Simulation summary

rhombohedral Ag<sub>8</sub>ZnGa<sub>6</sub> [R-3, no. 148] by r2SCAN => states at the Fermi level per eV per atom of its element (Ag 4d) 0.048, states at the Fermi level per eV per atom of its element (Zn 3d) 0.003, states at the Fermi level per eV per atom of its element (Ga 4s) 0.070, states at the Fermi level per eV per atom of its element (Ga 4p) 0.37
monoclinic Au<sub>5</sub>Sb [C2/m, no. 12] by r2SCAN => states at the Fermi level per eV per atom of its element (Au 5d) 0.083, states at the Fermi level per eV per atom of its element (Sb 5s) 0.045, states at the Fermi level per eV per atom of its element (Sb 5p) 0.47
orthorhombic DyCoGa [Pnma, no. 62] by r2SCAN => states at the Fermi level per eV per atom of its element (Dy 5d) 0.62, states at the Fermi level per eV per atom of its element (Co 3d) 0.69, states at the Fermi level per eV per atom of its element (Ga 4s) 0.025, states at the Fermi level per eV per atom of its element (Ga 4p) 0.36
orthorhombic BaPtAl<sub>4</sub> [Pmma, no. 51] by r2SCAN => states at the Fermi level per eV per atom of its element (Ba 5d) 0.28, states at the Fermi level per eV per atom of its element (Pt 5d) 0.11, states at the Fermi level per eV per atom of its element (Al 3p) 0.16
orthorhombic ZrTa<sub>2</sub>N<sub>4</sub> [Cmcm, no. 63] by r2SCAN => states at the Fermi level per eV per atom of its element (Zr 4d) 0.46, states at the Fermi level per eV per atom of its element (Ta 5d) 0.89, states at the Fermi level per eV per atom of its element (N 2p) 0.16
monoclinic La<sub>4</sub>Pt<sub>2</sub>Au<sub>5</sub> [P2/m, no. 10] by r2SCAN => states at the Fermi level per eV per atom of its element (La 5d) 1.00, states at the Fermi level per eV per atom of its element (La 4f) 0.11, states at the Fermi level per eV per atom of its element (Pt 5d) 0.17, states at the Fermi level per eV per atom of its element (Au 5d) 0.059
tetragonal GdYZr<sub>2</sub>Sb<sub>2</sub> [I4mm, no. 107] by r2SCAN+rVV10 => states at the Fermi level per eV per atom of its element (Gd 5d) 0.73, states at the Fermi level per eV per atom of its element (Gd 4f) 0.027, states at the Fermi level per eV per atom of its element (Y 4d) 0.80, states at the Fermi level per eV per atom of its element (Zr 4d) 0.95, states at the Fermi level per eV per atom of its element (Sb 5s) 0.007, states at the Fermi level per eV per atom of its element (Sb 5p) 0.070
orthorhombic Y<sub>3</sub>Ir<sub>2</sub>Ga<sub>7</sub> [Cmmm, no. 65] by r2SCAN => states at the Fermi level per eV per atom of its element (Y 4d) 0.59, states at the Fermi level per eV per atom of its element (Ir 5d) 0.47, states at the Fermi level per eV per atom of its element (Ga 4s) 0.027, states at the Fermi level per eV per atom of its element (Ga 4p) 0.30
tetragonal Hf<sub>4</sub>PtAg [P4/mmm, no. 123] by r2SCAN => states at the Fermi level per eV per atom of its element (Hf 5d) 0.51, states at the Fermi level per eV per atom of its element (Pt 5d) 0.24, states at the Fermi level per eV per atom of its element (Ag 4d) 0.055
tetragonal CoPt<sub>4</sub> [I4/mmm, no. 139] by r2SCAN => states at the Fermi level per eV per atom of its element (Co 3d) 1.14, states at the Fermi level per eV per atom of its element (Pt 5d) 0.91
tetragonal ZrNbTc<sub>2</sub> [P4/mmm, no. 123] by r2SCAN => states at the Fermi level per eV per atom of its element (Zr 4d) 0.30, states at the Fermi level per eV per atom of its element (Nb 4d) 0.25, states at the Fermi level per eV per atom of its element (Tc 4d) 0.90
Ba2PdGa5 [Cmcm] by r2SCAN => states at the Fermi level per eV per atom of its element (Ba 5d) 0.27, states at the Fermi level per eV per atom of its element (Pd 4d) 0.15, states at the Fermi level per eV per atom of its element (Ga 4s) 0.033, states at the Fermi level per eV per atom of its element (Ga 4p) 0.29
cubic ZrPdZnIn [F-43m, no. 216] by r2SCAN => states at the Fermi level per eV per atom of its element (Zr 4d) 0.69, states at the Fermi level per eV per atom of its element (Pd 4d) 0.18, states at the Fermi level per eV per atom of its element (Zn 3d) 0.007, states at the Fermi level per eV per atom of its element (In 5s) 0.022, states at the Fermi level per eV per atom of its element (In 5p) 0.21
orthorhombic TaNiGe [Pnma, no. 62] by r2SCAN => states at the Fermi level per eV per atom of its element (Ta 5d) 0.69, states at the Fermi level per eV per atom of its element (Ni 3d) 0.50, states at the Fermi level per eV per atom of its element (Ge 4s) 0.007, states at the Fermi level per eV per atom of its element (Ge 4p) 0.11
hexagonal Hf<sub>3</sub>PdAl<sub>3</sub>Ge<sub>2</sub> [P-62m, no. 189] by r2SCAN => states at the Fermi level per eV per atom of its element (Hf 5d) 1.02, states at the Fermi level per eV per atom of its element (Pd 4d) 0.16, states at the Fermi level per eV per atom of its element (Al 3p) 0.13, states at the Fermi level per eV per atom of its element (Ge 4s) 0.007, states at the Fermi level per eV per atom of its element (Ge 4p) 0.078
monoclinic TiPd<sub>4</sub>Pt [C2/m, no. 12] by r2SCAN => states at the Fermi level per eV per atom of its element (Ti 3d) 1.02, states at the Fermi level per eV per atom of its element (Pd 4d) 0.35, states at the Fermi level per eV per atom of its element (Pt 5d) 0.59
Ca2CuRuO6 [C2] by r2SCAN+U => states at the Fermi level per eV per atom of its element (Ca 3d) 0.009, states at the Fermi level per eV per atom of its element (Cu 3d) 0.045, states at the Fermi level per eV per atom of its element (Ru 4d) 0.25, states at the Fermi level per eV per atom of its element (O 2p) 0.071
tetragonal AgIn<sub>4</sub> [I4/m, no. 87] by r2SCAN => states at the Fermi level per eV per atom of its element (Ag 4d) 0.049, states at the Fermi level per eV per atom of its element (In 5s) 0.16, states at the Fermi level per eV per atom of its element (In 5p) 0.31
monoclinic YZn<sub>11</sub>Si [C2/m, no. 12] by r2SCAN => states at the Fermi level per eV per atom of its element (Y 4d) 0.57, states at the Fermi level per eV per atom of its element (Zn 3d) 0.007, states at the Fermi level per eV per atom of its element (Si 3p) 0.21
tetragonal MnRh<sub>6</sub>Zn [P4/mmm, no. 123] by r2SCAN => states at the Fermi level per eV per atom of its element (Mn 3d) 0.53, states at the Fermi level per eV per atom of its element (Rh 4d) 1.14, states at the Fermi level per eV per atom of its element (Zn 3d) 0.026
trigonal CaYPt<sub>2</sub>P<sub>2</sub> [P-3m1, no. 164] by r2SCAN => states at the Fermi level per eV per atom of its element (Ca 3d) 0.081, states at the Fermi level per eV per atom of its element (Y 4d) 0.17, states at the Fermi level per eV per atom of its element (Pt 5d) 0.15, states at the Fermi level per eV per atom of its element (P 3p) 0.18
monoclinic Fe<sub>3</sub>CoPt<sub>6</sub> [P2<sub>1</sub>/m, no. 11] by r2SCAN => states at the Fermi level per eV per atom of its element (Fe 3d) 0.70, states at the Fermi level per eV per atom of its element (Co 3d) 0.54, states at the Fermi level per eV per atom of its element (Pt 5d) 0.26
Ni3Cu2Zn2 [C2/m] by r2SCAN => states at the Fermi level per eV per atom of its element (Ni 3d) 0.95, states at the Fermi level per eV per atom of its element (Cu 3d) 0.10, states at the Fermi level per eV per atom of its element (Zn 3d) 0.012
Ta3NiAl2N [Fd-3m] by r2SCAN => states at the Fermi level per eV per atom of its element (Ta 5d) 0.60, states at the Fermi level per eV per atom of its element (Ni 3d) 0.63, states at the Fermi level per eV per atom of its element (Al 3p) 0.11, states at the Fermi level per eV per atom of its element (N 2p) 0.15
tetragonal Zr<sub>2</sub>CrCoIr<sub>2</sub>Al<sub>2</sub> [P-4m2, no. 115] by r2SCAN => states at the Fermi level per eV per atom of its element (Zr 4d) 0.23, states at the Fermi level per eV per atom of its element (Cr 3d) 0.65, states at the Fermi level per eV per atom of its element (Co 3d) 0.19, states at the Fermi level per eV per atom of its element (Ir 5d) 0.22, states at the Fermi level per eV per atom of its element (Al 3p) 0.14
rhombohedral Sc<sub>8</sub>C<sub>3</sub>NSe<sub>3</sub> [R-3m, no. 166] by r2SCAN => states at the Fermi level per eV per atom of its element (Sc 3d) 0.53, states at the Fermi level per eV per atom of its element (C 2p) 0.052, states at the Fermi level per eV per atom of its element (N 2p) 0.027, states at the Fermi level per eV per atom of its element (Se 4p) 0.057
Ni2S [Cmc21] by r2SCAN => states at the Fermi level per eV per atom of its element (Ni 3d) 0.61, states at the Fermi level per eV per atom of its element (S 3p) 0.30
monoclinic Pd<sub>6</sub>Au<sub>3</sub>In [P2<sub>1</sub>/m, no. 11] by r2SCAN => states at the Fermi level per eV per atom of its element (Pd 4d) 0.55, states at the Fermi level per eV per atom of its element (Au 5d) 0.18, states at the Fermi level per eV per atom of its element (In 5s) 0.12, states at the Fermi level per eV per atom of its element (In 5p) 0.23
tetragonal CaPdBi<sub>2</sub> [P4/nmm, no. 129] by r2SCAN+rVV10 => states at the Fermi level per eV per atom of its element (Ca 3d) 0.29, states at the Fermi level per eV per atom of its element (Pd 4d) 0.29, states at the Fermi level per eV per atom of its element (Bi 6s) 0.021, states at the Fermi level per eV per atom of its element (Bi 6p) 0.50
monoclinic Sr<sub>2</sub>La<sub>2</sub>MgRu<sub>3</sub>O<sub>12</sub> [P2<sub>1</sub>/c, no. 14] by r2SCAN => states at the Fermi level per eV per atom of its element (Sr 4d) 0.014, states at the Fermi level per eV per atom of its element (La 5d) 0.016, states at the Fermi level per eV per atom of its element (La 4f) 0.007, states at the Fermi level per eV per atom of its element (Ru 4d) 0.60, states at the Fermi level per eV per atom of its element (O 2p) 0.067
Sr2PtBi2 [C2/m] by r2SCAN+rVV10 => states at the Fermi level per eV per atom of its element (Sr 4d) 0.23, states at the Fermi level per eV per atom of its element (Pt 5d) 0.27, states at the Fermi level per eV per atom of its element (Bi 6s) 0.032, states at the Fermi level per eV per atom of its element (Bi 6p) 0.44
monoclinic Y<sub>3</sub>Co<sub>2</sub>Si<sub>4</sub> [C2/m, no. 12] by r2SCAN => states at the Fermi level per eV per atom of its element (Y 4d) 0.55, states at the Fermi level per eV per atom of its element (Co 3d) 0.65, states at the Fermi level per eV per atom of its element (Si 3p) 0.19